Computed values

At the AM05 level, rhombohedral Ca2CoRh3 [R-3m, no. 166] (remark: doubtful: it includes the strain energy of another functional's geometry) shows an E_f of -0.22 eV atom⁻¹.
At the EV93 level, monoclinic CaIn2I4 [C2/m, no. 12] shows an electron effective mass of 0.73 mₑ.
At the DFT (r2SCAN) level, cubic Rb2SeBr6 [Fm-3m, no. 225] (in the unit cell of Rb2SeCl6) shows an electron effective mass of 0.27 mₑ.
According to DFT-PBEsol, orthorhombic Sn4CSi3 [Amm2, no. 38] (biaxially strained by +0.5% in the (001) plane) has a mean atomic volume of 24.1 Å^3/atom.
According to hybrid DFT (HSE06), rhombohedral Sn3Ge2SiN8 [R3m, no. 160] (uniaxial [1-100] strain of +1%) has a mean atomic volume of 11.1 Å^3/atom.
At the r2SCAN50 level, Hg3HfSe2Br6 [P21/c] shows a calculated minimum direct band gap of 5.707 eV.
At the DFT-PBEsol level, CdPbF6 [R-3] (remark: doubtful: the cell is unstable against strain in DFT) shows a C13 of 37.40 GPa and a C33 of 99.13 GPa.
According to hybrid DFT (HSE06), tetragonal Sr2AlTaO6 [P4/mmm, no. 123] (P4/mmm ordering, 67% unlike pairs) has a calculated Eg of 4.25 eV.
At the DFT (r2SCAN) level, Mg4NiO5 [C2/m] (spins up-up-down) shows a calculated Eg of 2.85 eV.
At the DFT-PBEsol level, tetragonal CoNi2Al3 [P4/mmm, no. 123] (in the unit cell of CoNi2Ga3) (remark: doubtful: two programs disagree under PBEsol) shows a C11 of 256.7 GPa, a C33 of 209.1 GPa, a Voigt-Reuss-Hill Poisson ratio ν_VRH of 0.281 and a vL (polycrystal) of 6.852 km/s.
At the DFT-PBEsol level, monoclinic Y2Fe2CGe2 [C2/m, no. 12] shows a calculated Eg of 0.00 eV.
At the DFT (r2SCAN) level, tetragonal Ba2HfO4 [I4/mmm, no. 139] shows a calculated density of 7.339 g cm⁻³, an avg. NN distance rNN of 2.250 Å, a unit-cell edge length a of 4.166 Å, a c of 13.48 Å and a ⟨dNN⟩ (Hf site, 6-fold coordination) of 2.090 Å.